We ran r²SCAN on orthorhombic CaPt (Cmcm) (non-spin-polarized) and found that its volume is 23 Å³ per atom.